Computed values

orthorhombic Ba4SbCl5 (Immm)
functional: DFT (r2SCAN)
volume: 38.3 Å³ per atom

tetragonal Sr3BN3 (P4/mmm)
functional: DFT (PBEsol)
volume: 17.1 Å³ per atom

cubic GaAs2 (Pa-3)
functional: DFT (LDA)
volume: 19.7 Å³ per atom

monoclinic AgAuGa2Se4 (P2/m)
functional: r2SCAN+D3(BJ)+SOC
volume: 28.8 Å³ per atom

orthorhombic V3NbN4 (Pmm2)
functional: DFT (r2SCAN)
volume: 9.1 Å³ per atom

orthorhombic Mg4YSc3Ir2 (Amm2), -1.5% (010) biaxial strain
functional: PET-OMAD-S (machine-learned potential)
volume: 20.7 Å³ per atom

monoclinic CaHfSb2 (Cm)
functional: DFT (r2SCAN)
volume: 28.4 Å³ per atom

Au10CoNi (I4/mmm)
functional: DFT (PBEsol)
remark: not the ground state
volume: 16.0 Å³ per atom